Calculated properties

- gas-phase dissociative ionization e⁻ + Sn(NHMe)4 → Sn(NHMe)3 + NHMe⁺ (rearranged) + 2 e⁻: ωB97M-V//ωB97X-D3(BJ) (remark: not checked against measurements) 0 K thermochemical threshold energy 8.68 eV
- gas-phase dissociative electron attachment e⁻ + Cp → C5H4 (SMILES [C]1C=CC=C1) + H⁻, parent molecule: cyclopentadienyl radical: PBE0-D3(BJ)//ωB97X-D3(BJ) (remark: not checked against measurements) 0 K thermochemical threshold energy 4.12 eV
- the gas-phase dissociative electron attachment e⁻ + AlMe2(OtBu) → AlMe2⁻ + OtBu: PBE0-D3(BJ)//ωB97X-D3(BJ) (remark: not checked against measurements) 0 K thermochemical threshold energy 4.04 eV
- gas-phase ion-pair formation e⁻ + SeH(NMe2) → SeH⁻ + NMe2⁺ + e⁻: PBE0-D3(BJ)//ωB97X-D3(BJ) (remark: not checked against measurements; a ground state's spin is unsure; the ion is taken intact, though it has a lower isomer) 0 K thermochemical threshold energy 8.55 eV
- gas-phase dissociative electron attachment e⁻ + RhMe(CO)4 → Rh(CO)4⁻ + CH3: ωB97M-V//ωB97X-D3(BJ) (remark: not checked against measurements) 0 K thermochemical threshold energy -0.52 eV
- gas-phase dissociative electron attachment e⁻ + IrMeF3 → IrF3⁻ + CH3: PBE0-D3(BJ)//ωB97X-D3(BJ) (remark: not checked against measurements; a ground state's spin is unsure) 0 K thermochemical threshold energy -0.63 eV
- TiH$_2$Cl + H⁻ channel of DEA to gaseous TiH$_3$Cl: PBE0-D3(BJ)//ωB97X-D3(BJ) (remark: not checked against measurements) 0 K thermochemical threshold energy 1.58 eV
- reaction CH$_2$(SiH$_3$)$_2$(g) + e⁻ → CH$_2$SiH$_3$(g) + SiH$_3$⁻(g), parent molecule: 1,3-disilapropane: ωB97M-V//ωB97X-D3(BJ) (remark: not checked against measurements) 0 K thermochemical threshold energy 2.33 eV
- reaction InCl(NH$_2$)(g) + e⁻ → InCl(g) + NH$_2$⁻(g): ωB97M-V//ωB97X-D3(BJ) (remark: not checked against measurements) 0 K thermochemical threshold energy 0.26 eV
- electron-induced dipolar dissociation of gaseous CrO$_2$Cl into O⁻ and CrOCl⁺: r2SCAN-D4//ωB97X-D3(BJ) (remark: not checked against measurements; a ground state's spin is unsure) 0 K thermochemical threshold energy 12.79 eV
- gas-phase dissociative electron attachment e⁻ + InHMe → InMe + H⁻: B2GP-PLYP-D3(BJ)//ωB97X-D3(BJ) (remark: not checked against measurements) 0 K thermochemical threshold energy 0.74 eV
- electron-induced loss of a singly charged chlorine cation from gas-phase In(SiCl$_3$)Cl$_2$ leaving neutral In(SiCl$_3$)Cl and 2 free electrons: ωB97M-V//ωB97X-D3(BJ) (remark: not checked against measurements) 0 K thermochemical threshold energy 16.82 eV